Computed values

When the decomposition of surface-bound CCHCCHCHCHCO to surface-bound CCHCHCHCCHC and oxygen adatom on Rh(111) is calculated with r2SCAN+rVV10//rev-vdW-DF2 (remark: not checked against measurements; the slab's lower magnetic state isn't used), the reaction energy (each species adsorbed separately) is -0.18 eV.
When gaseous NbI2⁺ (triplet, cation of: niobium diiodide) is calculated with ωB97X-D3(BJ), the Nb-I distance (center to ligand) is 2.509 Å and the I-Nb-I angle is 114 degrees.
We ran r²SCAN on a Ga atom (bonded to 4 O; 3.08 Å from the defect) at an O vacancy holding one H (charge -1; as H on metal; the missing O was bonded to 2 Ga and 1 Zn; nearest metals Ga at 1.9 Å, Zn at 2.1 Å, Ga at 2.7 Å, Ga at 3.1 Å and Zn at 3.4 Å) in am-InGaZnO₄ (remark: not checked against measurements; a learned potential made the glass; it may ionize in a larger cell; metals trap two of the electrons, and in HSE06 such forms are almost never as stable as charge +1; without the cell's charged background, about 0.2 eV higher per unit of positive charge; with the core hole its sign may differ) and found that its initial-state Ga 1s binding-energy shift (relative to its element's mean in the defect-free film) is 0.03 eV and its initial-state Ga 1s binding-energy shift (relative to the same atom without the defect) is 0.05 eV.
We ran PBE0-D3(BJ)//ωB97X-D3(BJ) on the gas-phase dissociation SiMe2(SH) → SiMe2 + SH (remark: not checked against measurements) and found that its bond dissociation energy at 0 K is 3.06 eV.
When the reaction SiH4* + Br* → SiH3* + HBr* on Si-terminated ZrSi2(021) (axes c < a < b) is calculated with RPBE//rev-vdW-DF2 (remark: a lower path, on which other bonds change too, may exist), the activation barrier from the separately adsorbed reactants is 1.70 eV.
We ran optB88-vdW//r2SCAN+rVV10 on the reaction Ta(NMe2)5 → C10H29N5Ta* + H* (by C-H scission; Ta(NMe2)5 = pentakis(dimethylamido)tantalum) at a full inhibitor layer of acetylacetone (enol) (bound by Hacac → C5H7O2* + ½ H2; 2.7 per nm²) on bare Cu(111) (1.48 nm² cell) (remark: not checked against measurements; a product has no bond to the surface, and might desorb; the inhibitors move aside, over an unknown barrier) and found that its reaction energy (from the separated reactants to the adsorbed products) is -0.18 eV.
We ran B2GP-PLYP-D3(BJ)//ωB97X-D3(BJ) on the ionizing collision of an electron with a free CHFBr molecule producing CHBr + F⁺ + 2e (remark: not checked against measurements; a ground state's spin is unsure) and found that its thermochemical threshold energy at 0 K is 22.23 eV.
When the reaction HF(g) → HF(surface, split or whole) on rearranged form of fluorinated rutile TiO2(110), with terminal F and bridging F, after adsorbing 7.0 HF per nm² (1.15 nm² cell) is calculated with HSE06//r2SCAN+rVV10 (remark: not checked against measurements; a rebuilt layer, which a real surface needn't reach; sensitive to the slab's thickness), the mean reaction energy (from zero up to this coverage) is -0.77 eV and the mean reaction energy (from 5.2 per nm² up to this coverage) is -0.51 eV.
We ran PBE0-D3(BJ) on gaseous Mg(CF3)Cl and found that its dipole moment is 0.73 D, its HOMO energy is -8.44 eV, its computed HOMO-LUMO gap is 6.67 eV, its zero-point energy is 37.1 kJ/mol, its standard entropy at 298 K is 347 J/(mol K) and its harmonic wavenumber of the strongest infrared band is 1040 cm-1.
We ran r2SCAN+rVV10 on a pseudomorphic Mo overlayer on Ir(110) (remark: this method missed its lab check on wetting) and found that its energy per atom to add monolayer 1 from the unstrained bulk metal (negative if it wets) is -0.45 eV, its energy per atom to add monolayer 2 from the unstrained bulk metal is 0.44 eV, its energy per atom to add monolayer 3 from the unstrained bulk metal is 0.25 eV, its change in surface energy from the first monolayer, against the bulk metal is -0.70 J/m², its binding energy per atom of the first monolayer against free atoms (positive if bound) is 6.44 eV and its energy per atom to bury the first monolayer under the substrate's top layer is -0.41 eV.
We ran r²SCAN on [1-100] symmetric tilt grain boundary with (11-23) boundary plane in hcp Zr (remark: not checked against measurements; r2SCAN puts another bulk phase lower; a lower structure may exist; may depend on the cell's size; the boundary is a wide layer) and found that its work of separation is 3.14 J/m².
When the reaction 1/2 Br2(g) → Br(surface) on initially bare Al(110), after adsorbing 4.4 Br per nm² (0.90 nm² cell) is calculated with rev-vdW-DF2//r2SCAN+rVV10 (remark: r2SCAN+rVV10 missed its lab check), the mean reaction energy (from zero up to this coverage) is -1.99 eV and the mean reaction energy (from 2.2 per nm² up to this coverage) is -1.96 eV.
When (2,4-dimethylpentadienyl)(ethylcyclopentadienyl)ruthenium adsorbed on bare TiN(100) (coverage 0.86 per nm², intact) is calculated with r2SCAN+rVV10, the net Bader charge on the adsorbate is -0.09 e and the work function change on adsorption is -0.58 eV.
When beta-IrSn₄ (r2SCAN structure) is calculated with HSE06 + Boltzmann transport with a constant mean free path (remark: the same calculation in r2SCAN missed its lab check), the apparent carrier density from the size of the mean Hall coefficient at 295 K is 3.01 ×10²² cm⁻³ and the Hall mobility at 295 K per nm of mean free path is 0.891 cm²/(V s).
When the conversion of adsorbed Al(C₂H₅)₃ and adsorbed IrF₆ into adsorbed Al(C₂H₅)₃F and adsorbed IrF₅ on Al/Ir-terminated IrAl(110) is calculated with RPBE//rev-vdW-DF2 (remark: this method puts whole depositions too far uphill; a bond is so stretched that an adsorbate may be little more than its pieces; the surface itself rearranges), the reaction energy (each species adsorbed separately) is -2.50 eV.
When LuIr₃B₂ (P6/mmm) ((10-11) top surface, current in that plane and perpendicular to [-12-10], single crystal with fully diffuse surfaces) is calculated with RPBE + a Boltzmann size-effect model (remark: not checked against measurements; its bulk resistivity comes from a calculation that missed its lab check; the phonons aren't converged; the lattice has imaginary phonons at 295 K in one or more functionals), the thin-film resistivity at 295 K (5 nm thick) is 126 μΩ cm, the thin-film resistivity at 295 K (10 nm thick) is 106 μΩ cm and the thin-film resistivity at 295 K (20 nm thick) is 96.9 μΩ cm.
When wurtzite AlN with Zn on 16.7% of the cation sites and Zr on 16.7% of the cation sites ((0001) film at -1% biaxial strain, one quasi-random Al32Zn8Zr8N48 cell, single domain) is calculated with r²SCAN (remark: the same calculation in r2SCAN+rVV10 missed its lab check), the piezoelectric constant d33,f of a clamped film (along its normal) is 6.06 pm/V.
When the reaction NH3* + F* → NH2* + HF* on Si-terminated MnP-type RhSi(011) (axes b < a < c) is calculated with harmonic transition-state theory on RPBE//rev-vdW-DF2 (remark: the saddle is mainly another motion than the bond's breaking), the log10 of the forward rate constant in s⁻¹ (200 °C, per site at unit coverages) is -1.0, the log10 of the forward rate constant in s⁻¹ (300 °C, per site at unit coverages) is 1.4, the log10 of the forward rate constant in s⁻¹ (400 °C, per site at unit coverages) is 3.0 and the log10 of the backward rate constant in s⁻¹ (300 °C, per site at unit coverages) is 11.6.
We ran r2SCAN+rVV10 on polar orthorhombic (Pca21) Hf0.5Zr0.5O2 with Ge on 6.25% of the cation sites ((111) film at +2% biaxial strain, one quasi-random Hf15Zr15Ge2O64 cell, single domain, axis 1 the long one and 3 along the polarization as counted from fluorite) (remark: not checked against measurements) and found that its elastic constant C11 is 222 GPa, its elastic constant C22 is 362 GPa, its elastic constant C33 is 362 GPa, its elastic constant C23 is 117 GPa, its elastic constant C13 is 48 GPa and its elastic constant C12 is 82 GPa.
We ran transition-state theory on CCSD(T)//PBE0-D3(BJ) on the gas-phase reaction SiH3Me + NH3 → SiH2Me(NH2) + H2 (remark: not checked against measurements; the barrier from the reactants' complex may be much higher) and found that its log10 of the rate per molecule in s⁻¹ under 100 Pa of the co-reactant (200 °C) is -16.6, its log10 of the rate per molecule in s⁻¹ under 100 Pa of the co-reactant (300 °C) is -13.1 and its log10 of the rate per molecule in s⁻¹ under 100 Pa of the co-reactant (400 °C) is -10.6.
We ran PBE0-D3(BJ) on the gas-phase reaction InCl2(NHtBu) → InCl2(NH2) + Me2C=CH2 and found that its magnitude of the transition state's imaginary frequency is 1898 cm-1, its C-H distance in the transition state (breaking bond) is 1.566 Å, its N-C distance in the transition state (breaking bond) is 1.558 Å and its N-H distance in the transition state (forming bond) is 1.195 Å.
When NF₃ on an a-SiO₂ surface with an OH density of 4.1 nm⁻² (coverage 0.69 per nm², reacted: split into NOF (with O from the surface, unbound) and 2 × F (on Si), 2 F-N bonds opened) is calculated with HSE06-D3//r2SCAN+rVV10 (remark: the same calculation in r2SCAN+rVV10 missed its lab check; one small patch, and a learned potential made the glass; the surface is metastable, as it has a lower form; other products may be lower), the reactive adsorption energy from the gas (negative if exothermic) is -4.36 eV.
When the reaction Si-O + HF → Si-F + H-O of one molecule with one Si-O bond in Si₂₂C₂₂O₃₃H₆₆ supercell representing low-k OSG (SiCOH) with one terminal methyl per Si (mean over 3 typical bonds) is calculated with r2SCAN+rVV10 (remark: barely checked against measurements; the glass is a bond-switching model; probably about 0.2 eV too low, to judge by coupled cluster on molecules; at some sites a higher saddle may lie on the way), the transition-state energy (relative to the free gas and the empty glass) is 0.86 eV and the activation barrier (from the molecule's lowest state beside the bond) is 1.27 eV.
When the gas-phase dissociation PH2Et → PH2 + C2H5 is calculated with B2GP-PLYP-D3(BJ)//ωB97X-D3(BJ) (remark: not checked against measurements), the bond dissociation energy at 0 K is 2.85 eV.